## Nb4N3 [I4/mmm, No. 139], migration of the B interstitial, B displacing N from its site, fast in-plane direction in (001), B2H6 and H2 each at 1 bar, dilute, no compound formed
PBEsol + harmonic transition-state theory on rescaled r²SCAN geometries and vibrations results
remark: not checked against measurements; a lower path may have been missed; beyond the dilute limit, so only a formal value
log₁₀ of the permeability Φ (atoms m⁻¹ s⁻¹) at 100 °C: -21.0
log₁₀ of the permeability Φ (atoms m⁻¹ s⁻¹) at 400 °C: 0.8
log₁₀ of the permeability Φ (atoms m⁻¹ s⁻¹) at 800 °C: 11.0

## trinickel aluminide (Ni3Al) [Pm-3m, No. 221], migration of the P interstitial, P displaces a lattice Ni atom and takes its site en route, PH3 and H2 partial pressures of 1 bar each, dilute-solution approximation, compound formation neglected
PBEsol + harmonic transition-state theory on rescaled r²SCAN geometries and vibrations results
remark: not checked against measurements; run without spin, though r2SCAN would give the crystal moments; beyond the dilute limit, so only a formal value
log₁₀ of the permeability Φ (atoms m⁻¹ s⁻¹) at 100 °C: -1.4
log₁₀ of the permeability Φ (atoms m⁻¹ s⁻¹) at 400 °C: 9.5
log₁₀ of the permeability Φ (atoms m⁻¹ s⁻¹) at 800 °C: 14.7

## Ni2Al3 [P-3m1, No. 164], migration of the F interstitial, in the (001) plane, along the fastest direction, HF and H2 at 1 bar each, hypothetical dilute solid solution with no compound phases
RPBE + harmonic transition-state theory on rescaled r²SCAN geometries and vibrations results
remark: not checked against measurements; the barrier within one plane is at rougher settings; one saddle of the network is mostly a move of host atoms, with an assumed prefactor; one hop wasn't confirmed by a DFT saddle, so a barrier may be higher; reaching this path from the most stable site may cost more
log₁₀ of the permeability Φ (atoms m⁻¹ s⁻¹) at 100 °C: -2.4
log₁₀ of the permeability Φ (atoms m⁻¹ s⁻¹) at 400 °C: 6.5
log₁₀ of the permeability Φ (atoms m⁻¹ s⁻¹) at 800 °C: 10.8

## dimolybdenum carbide (Mo2C) [Pbcn, No. 60], migration of the N interstitial, kick-out configuration with N in place of C at the energy minimum, transport along the fastest axis [001], 1 bar N2 atmosphere, hypothetical dilute solution with no compound forming
PBEsol + harmonic transition-state theory on rescaled r²SCAN geometries and vibrations results
remark: not checked against measurements; the lowest interstitial has a host atom off its site, which may take a high barrier to reach; in the undisturbed crystal it would dissolve less, bind to vacancies more strongly and perhaps move faster; one saddle of the network is mostly a move of host atoms, with an assumed prefactor; reaching this path from the most stable site may cost more
log₁₀ of the permeability Φ (atoms m⁻¹ s⁻¹) at 100 °C: -9.7
log₁₀ of the permeability Φ (atoms m⁻¹ s⁻¹) at 400 °C: 2.6
log₁₀ of the permeability Φ (atoms m⁻¹ s⁻¹) at 800 °C: 8.4

## diniobium nitride (Nb2N) [P-31m, No. 162], migration of the O interstitial, in the (001) plane, along the fastest direction, H2O and H2 at 1 bar each, hypothetical dilute solid solution with no compound phases
r²SCAN + harmonic transition-state theory results
remark: not checked against measurements; beyond the dilute limit, so only a formal value
log₁₀ of the permeability Φ (atoms m⁻¹ s⁻¹) at 100 °C: 2.1
log₁₀ of the permeability Φ (atoms m⁻¹ s⁻¹) at 400 °C: 10.1
log₁₀ of the permeability Φ (atoms m⁻¹ s⁻¹) at 800 °C: 14.0

## tantalum (Ta) [Im-3m, No. 229], migration of the He interstitial, at 1 bar He, assuming a dilute solution and no compound formation
PBEsol + harmonic transition-state theory on rescaled r²SCAN geometries and vibrations results
remark: not checked against measurements; rough, as the barrier is comparable to kT
log₁₀ of the permeability Φ (atoms m⁻¹ s⁻¹) at 100 °C: -31.0
log₁₀ of the permeability Φ (atoms m⁻¹ s⁻¹) at 400 °C: -10.0
log₁₀ of the permeability Φ (atoms m⁻¹ s⁻¹) at 800 °C: -0.2

## trinickel silicide (Ni3Si) [Pm-3m, No. 221], migration of the P interstitial, migrating phosphorus ejects and replaces a lattice nickel atom, exposed to P2 at 1 bar, for a hypothetical dilute solution that forms no compound
r²SCAN+rVV10 + harmonic transition-state theory on rescaled r²SCAN geometries and vibrations results
remark: not checked against measurements; the small cell strains the interstitial, raising its energy; the small cell strains the saddle, raising its energy; one saddle of the network is mostly a move of host atoms, with an assumed prefactor; one hop wasn't confirmed by a DFT saddle, so a barrier may be higher
log₁₀ of the permeability Φ (atoms m⁻¹ s⁻¹) at 100 °C: -16.4
log₁₀ of the permeability Φ (atoms m⁻¹ s⁻¹) at 400 °C: -1.3
log₁₀ of the permeability Φ (atoms m⁻¹ s⁻¹) at 800 °C: 5.7

## nickel disilicide (NiSi2) [Fm-3m, No. 225], migration of the N interstitial, exposed to NH3 and H2 at 1 bar each, extrapolated from infinite dilution, ignoring compound formation
r²SCAN + harmonic transition-state theory results
remark: not checked against measurements
log₁₀ of the permeability Φ (atoms m⁻¹ s⁻¹) at 100 °C: -10.0
log₁₀ of the permeability Φ (atoms m⁻¹ s⁻¹) at 400 °C: 5.5
log₁₀ of the permeability Φ (atoms m⁻¹ s⁻¹) at 800 °C: 12.7

## HfB2 [P6/mmm], F migration by the interstitial mechanism, in the fastest direction, within the (001) plane, under 1 bar each of HF and H2, as if the solution stayed dilute and no compound formed
RPBE + harmonic transition-state theory on rescaled r²SCAN geometries and vibrations results
remark: not checked against measurements
log₁₀ of the permeability Φ (atoms m⁻¹ s⁻¹) at 100 °C: -84.4
log₁₀ of the permeability Φ (atoms m⁻¹ s⁻¹) at 400 °C: -38.9
log₁₀ of the permeability Φ (atoms m⁻¹ s⁻¹) at 800 °C: -17.7

## rhodium silicide (RhSi) [Pnma, No. 62], migration of the Cl interstitial, in its stable configuration Cl displaces Si and occupies its site, along [010], where diffusion is fastest, HCl and H2 partial pressures of 1 bar each, dilute limit assumed, compound formation neglected
r²SCAN + harmonic transition-state theory results
remark: not checked against measurements; the small cell strains the saddle, raising its energy; one hop wasn't confirmed by a DFT saddle, so a barrier may be higher
log₁₀ of the permeability Φ (atoms m⁻¹ s⁻¹) at 100 °C: -79.7
log₁₀ of the permeability Φ (atoms m⁻¹ s⁻¹) at 400 °C: -36.5
log₁₀ of the permeability Φ (atoms m⁻¹ s⁻¹) at 800 °C: -16.4

## purple plague (AuAl2) [Fm-3m, No. 225], migration of the Br interstitial, exposed to HBr and H2 at 1 bar each, extrapolated from infinite dilution, ignoring compound formation
PBEsol + harmonic transition-state theory on rescaled r²SCAN geometries and vibrations results
remark: not checked against measurements; the lowest interstitial has a host atom off its site, which may take a high barrier to reach; in the undisturbed crystal it would dissolve less, bind to vacancies much more strongly and perhaps move faster; the barrier differs much at the rougher settings that chose the path; reaching this path from the most stable site may cost more
log₁₀ of the permeability Φ (atoms m⁻¹ s⁻¹) at 100 °C: -35.3
log₁₀ of the permeability Φ (atoms m⁻¹ s⁻¹) at 400 °C: -11.9
log₁₀ of the permeability Φ (atoms m⁻¹ s⁻¹) at 800 °C: -0.9

## tantalum nitride (TaN) [P-6m2, No. 187], migration of the Cl interstitial, in its stable configuration Cl displaces N and occupies its site, along [001], where diffusion is fastest, HCl and H2 partial pressures of 1 bar each, dilute limit assumed, compound formation neglected
r²SCAN+rVV10 + harmonic transition-state theory on rescaled r²SCAN geometries and vibrations results
remark: not checked against measurements; the small cell strains the interstitial, raising its energy; the small cell strains the saddle, raising its energy; a lower path may have been missed; reaching this path from the most stable site may cost more
log₁₀ of the permeability Φ (atoms m⁻¹ s⁻¹) at 100 °C: -174.1
log₁₀ of the permeability Φ (atoms m⁻¹ s⁻¹) at 400 °C: -88.9
log₁₀ of the permeability Φ (atoms m⁻¹ s⁻¹) at 800 °C: -49.4

## titanium trialuminide (TiAl3) [I4/mmm, No. 139], migration of the I interstitial, I replacing Al at rest, the Al atom expelled, fastest diffusion direction, almost isotropic, under 1 bar of I2 gas, ideal dilute solution, no compound phase
r²SCAN + harmonic transition-state theory results
remark: not checked against measurements; the lowest interstitial has a host atom off its site, which may take a high barrier to reach; a lower, broken-up form of the interstitial isn't counted; the small cell strains the saddle, raising its energy; one saddle of the network is mostly a move of host atoms, with an assumed prefactor; a lower path may have been missed; reaching this path from the most stable site may cost more
log₁₀ of the permeability Φ (atoms m⁻¹ s⁻¹) at 100 °C: -84.2
log₁₀ of the permeability Φ (atoms m⁻¹ s⁻¹) at 400 °C: -39.0
log₁₀ of the permeability Φ (atoms m⁻¹ s⁻¹) at 800 °C: -18.1

## WSi2 [I4/mmm], Cl migration by the interstitial mechanism, in the fastest direction, within the (001) plane, under 1 bar each of HCl and H2, as if the solution stayed dilute and no compound formed
RPBE + harmonic transition-state theory on rescaled r²SCAN geometries and vibrations results
remark: not checked against measurements
log₁₀ of the permeability Φ (atoms m⁻¹ s⁻¹) at 100 °C: -132.7
log₁₀ of the permeability Φ (atoms m⁻¹ s⁻¹) at 400 °C: -65.9
log₁₀ of the permeability Φ (atoms m⁻¹ s⁻¹) at 800 °C: -34.8

## vanadium carbide (VC) [Fm-3m, No. 225], migration of the O interstitial, lowest-energy state has O occupying a C site with that C displaced, partial pressures of H2O and H2 both 1 bar, assuming dilute solution and no compound
r²SCAN + harmonic transition-state theory results
remark: not checked against measurements; run without spin, though r2SCAN would give the crystal moments; a lower path may have been missed
log₁₀ of the permeability Φ (atoms m⁻¹ s⁻¹) at 100 °C: -66.9
log₁₀ of the permeability Φ (atoms m⁻¹ s⁻¹) at 400 °C: -27.9
log₁₀ of the permeability Φ (atoms m⁻¹ s⁻¹) at 800 °C: -9.6

## hafnium (Hf) [P63/mmc, No. 194], migration of the C interstitial, approximately isotropic, value for the fastest direction, CH4 and H2 at 1 bar each, hypothetical dilute solid solution with no compound phases
PBEsol + harmonic transition-state theory on rescaled r²SCAN geometries and vibrations results
remark: the same calculation in r2SCAN missed its lab check on diffusivities; beyond the dilute limit, so only a formal value
log₁₀ of the permeability Φ (atoms m⁻¹ s⁻¹) at 100 °C: 4.1
log₁₀ of the permeability Φ (atoms m⁻¹ s⁻¹) at 400 °C: 14.8
log₁₀ of the permeability Φ (atoms m⁻¹ s⁻¹) at 800 °C: 20.1

## tantalum disilicide (TaSi2) [P6222, No. 180], migration of the O interstitial, direction of highest diffusivity, in the (001) plane, exposed to O2 at 1 bar, treated as a dilute solid solution with no compound precipitation
PBEsol + harmonic transition-state theory on rescaled r²SCAN geometries and vibrations results
remark: not checked against measurements; reaching this path from the most stable site may cost more
log₁₀ of the permeability Φ (atoms m⁻¹ s⁻¹) at 100 °C: 11.8
log₁₀ of the permeability Φ (atoms m⁻¹ s⁻¹) at 400 °C: 14.4
log₁₀ of the permeability Φ (atoms m⁻¹ s⁻¹) at 800 °C: 15.7

## cobalt (Co) [P63/mmc, No. 194], migration of the S interstitial, FM, fastest diffusion direction in the (001) plane, P_S2 = 1 bar, infinitely dilute solution, compound formation ignored
r²SCAN + harmonic transition-state theory on rescaled RPBE geometries and vibrations results
remark: not checked against measurements; this functional tends to overestimate metals' moments
log₁₀ of the permeability Φ (atoms m⁻¹ s⁻¹) at 100 °C: -17.3
log₁₀ of the permeability Φ (atoms m⁻¹ s⁻¹) at 400 °C: -1.5
log₁₀ of the permeability Φ (atoms m⁻¹ s⁻¹) at 800 °C: 6.0

## RuAl [Pm-3m], I migration by the interstitial mechanism, at rest I takes a site of Al and pushes that atom out, under 1 bar of I2, as if the solution stayed dilute and no compound formed
r²SCAN + harmonic transition-state theory results
remark: not checked against measurements; the lowest interstitial has a host atom off its site, which may take a high barrier to reach; the small cell strains the interstitial, raising its energy; the small cell strains the saddle, raising its energy; reaching this path from the most stable site may cost more
log₁₀ of the permeability Φ (atoms m⁻¹ s⁻¹) at 100 °C: -117.6
log₁₀ of the permeability Φ (atoms m⁻¹ s⁻¹) at 400 °C: -57.3
log₁₀ of the permeability Φ (atoms m⁻¹ s⁻¹) at 800 °C: -29.3

## hafnium nitride (HfN) [Fm-3m, No. 225], migration of the Br interstitial, lowest-energy state has Br occupying a N site with that N displaced, partial pressures of HBr and H2 both 1 bar, assuming dilute solution and no compound
PBEsol + harmonic transition-state theory on rescaled r²SCAN geometries and vibrations results
remark: not checked against measurements; the small cell strains the interstitial, raising its energy; the small cell strains the saddle, raising its energy
log₁₀ of the permeability Φ (atoms m⁻¹ s⁻¹) at 100 °C: -161.6
log₁₀ of the permeability Φ (atoms m⁻¹ s⁻¹) at 400 °C: -82.2
log₁₀ of the permeability Φ (atoms m⁻¹ s⁻¹) at 800 °C: -45.2